DFT results

| Crystal | Space group | Case | Theory | Result |
|---|---|---|---|---|
| Sc3HfCo4 | Pmmm | neutral Sc vacancy (8-fold site), 32-atom cell, from the pure elements | GGA-PBEsol | E_form 3.41 eV |
| Zr2TeSe | Pmc21, orthorhombic | - | WC | computed energy gap 0.00 eV |
| SrMg3Hf2Zr2Sb8 | C2/m, monoclinic | - | PET-OMat-S (machine-learned potential) | vt (polycrystal) 1.896 km/s; θD from elastic constants 210.5 K |
| V4WIr5 | P4/mmm, tetragonal | - | GGA-PBEsol | bulk modulus 313 GPa |
| Zr6SiSb2(10-10) | P-62m, hexagonal | 13.0 Å thick layer | vdW-DF2 | computed energy gap 0.00 eV |
| BaYCo4P4(101) | P4/mmm, tetragonal | 7.0 Å thick layer | HISS | electron work function 4.42 eV |
| Hf3Co2Ni2Si5 | Pmm2 | neutral H interstitial, 24-atom cell, from the pure elements | SevenNet-l3i5 (machine-learned potential) | E_form 0.18 eV |
| dititanium carbide (Ti2C) | - | (100) thin film, ~10 Å thick, outermost Ti replaced by Zr | GGA-PBEsol | average nearest-neighbor distance ⟨dNN⟩ 2.116 Å; height difference Δz between the highest and lowest atoms 9.313 Å; distance from a substituted site to the nearest host atom in the film 2.153 Å |
| AlB2-type NbB2 | P6/mmm | Br substituting for B, 25% Br | PBEsol+DMFT | maximum long-time d-shell magnetic moment in the paramagnetic phase 0.130 Bohr magnetons; maximum short-time (τ = 0) d-shell moment 1.681 Bohr magnetons |
| MnFe2Ni(110) | P4mm, tetragonal | 3.4 Å thick layer | GGA-PBEsol | computed energy gap 0.00 eV |
| TiV5W6 | Immm | (001) surface, 19.5 Å film | r²SCAN | computed energy gap 0.00 eV |
| Sr3MnN3 | Cmcm, orthorhombic | neutral vacant strontium site (Va_{Sr}) (site 2 of 2), supercell size: 28 atoms, reference: pure elements | r²SCAN | E_form 2.43 eV |
| strontium zirconate (SrZrO3) | Pnma, orthorhombic | tantalum incorporated on the zirconium sublattice (Ta_{Zr}), substituted fraction x = 1/8 | r²SCAN+D3(BJ) | substitution energy 2.65 eV |
| WC-type zirconium monotelluride | - | titanium incorporated on the zirconium sublattice (Ti_{Zr}), substituted fraction x = 1/18 | r²SCAN | mean density of states in a window of roughly ±0.4 eV centred on EF 0.245 states/eV per atom |
| HfTaCN(11-20) | R-3m, rhombohedral | 4.8 Å thick layer | GGA-PBEsol | surface energy 3.33 J m-2 |
| GeSiS3 | P21/c, monoclinic | nanosheet, 1 monolayer | r²SCAN | computed lowest direct bandgap 2.829 eV |